First-principles data

Task: estimate the r2SCAN's bands fitted to HSE06's (with spin-orbit coupling) result for LuAgMgTe3 (P6_3mc) (temperature: 600, bands: hse06, doping: 19).
Answer: band gap of the bands used, in HSE06 with spin-orbit coupling, negative for an overlap 1.72 eV

Q: What does phonons at Γ and the response to a field (r2SCAN+rVV10) give for Rb2PtSe2 (Immm) (temperature: 600, bands: hse06, carriers: electrons, doping: 19)?
A: The static permittivity, as AMSET was given it is 8.2 and the polar phonon's effective energy is 14 meV.